diamond cubic Si, point defect Al<sub>i</sub>, 1×10²⁰ cm⁻³ of defects in the +1 charge state, neglecting phonon-carrier scattering; PBEsol (partly with r2SCAN force constants) + T-matrix and Boltzmann transport (remark: the same calculation in r2SCAN missed its lab check on dopants that give free carriers; from a small supercell, whose images affect the defect strongly); phonon thermal conductivity degradation (T = 300 K) 33 %; increase in inverse thermal conductivity at 300 K 3.7 m K/kW
AlMe2(OiPr) adsorbed on α-cristobalite SiO2(101) with 4.9 Si-CH3 per nm², not dissociated, surface concentration 0.61E14 cm-2; r2SCAN+rVV10; closest-contact distance between adsorbate Al and surface H atoms not bonded to each other 2.40 Å; largest change in Al-O bond length on adsorption 0.012 Å
amorphous InGaZnO4 of low density (5.24 g/cm³), O atom (bonded to 3 In; 3.57 Å from the defect) at an O vacancy holding one H (charge -1; as H on metal; the missing O was bonded to 2 In and 2 Zn; nearest metals In at 1.5 Å, In at 2.1 Å, Zn at 2.5 Å, Zn at 2.6 Å and Ga at 3.9 Å); HSE06 on r2SCAN geometries (remark: such values missed their lab check; a learned potential made the glass; metals trap two of the electrons, and in HSE06 such forms are almost never as stable as charge +1); C_Q (e²qQ/h) of ¹⁷O 5.16 MHz
Al(CH3CH(CH2)CH3)2Cl adsorbed on Al/Sc-terminated Al3Sc(111); rev-vdW-DF2; minimum Al-Al bond length between adsorbate and surface 2.85 Å; d<sub>min</sub>(Al–Sc), adsorbate Al to surface Sc 3.27 Å; d<sub>min</sub>(Cl–Sc), adsorbate Cl to surface Sc 2.54 Å; Al-C bond length of the adsorbed species 2.01 Å; longest carbon-carbon bond length in the adsorbate 1.54 Å; Al-Cl bond length of the adsorbed species 2.33 Å
gaseous RuHCl2, name: dichlorohydridoruthenium; r2SCAN-D4//ωB97X-D3(BJ) (remark: not checked against measurements); vertical IE 9.66 eV; adiabatic ionisation potential (AIP) 9.45 eV; vertical first electron affinity 2.21 eV; adiabatic electron affinity 2.33 eV; anion vertical detachment energy 2.49 eV
Cu [Fm-3m], interstitial N paired with Ag substituting for Cu, supercell, N<sub>sites</sub> = 108; PBEsol on rescaled r2SCAN geometries (remark: not checked against measurements); E<sub>b</sub> of the most stable configuration found (E<sub>b</sub> > 0 for attraction) 0.087 eV
sinoite (Si<sub>2</sub>N<sub>2</sub>O), C<sub>N</sub>–C<sub>N</sub> complex, charge state +1, total spin 1/2, approximate point group C1; HSE06 (remark: this charge is never the stable one); net unpaired spin on all carbon atoms combined 0.81 electrons; net unpaired spin on all nitrogen atoms combined 0.06 electrons; net unpaired spin on all oxygen atoms combined 0.08 electrons; net unpaired spin on all silicon atoms combined 0.04 electrons
Mo (110), bare, reaction [C2H5O]* + Ru(EtCp)2 → EtCp* + [C2H5O]Ru(EtCp) (Ru(EtCp)2 = bis(ethylcyclopentadienyl)ruthenium) at a full inhibitor layer of ethanol (bound by EtOH → C2H5O* + ½ H2; 5.9 per nm²), surface cell area 1.54 nm², p = 10 Pa; transition-state theory on rev-vdW-DF2//r2SCAN+rVV10 (remark: not checked against measurements; a structure isn't fully relaxed; an inhibitor lifts off the surface, over an unknown barrier; from a constrained structure, not a true saddle; the final products' energy is unknown; with estimated vibrations); log10(r<sub>net</sub> / s⁻¹) per site at 150 °C, competing reactions neglected -59.4; log10(r<sub>net</sub> / s⁻¹) per site at 250 °C, competing reactions neglected -48.3; log10(r<sub>net</sub> / s⁻¹) per site at 350 °C, competing reactions neglected -40.8